Crystal & Space group & System & Method & Work function [eV] \\
\hline
UHf$_{3}$C$_{4}$ & C2/m & (001) face & r2SCAN & 2.4 \\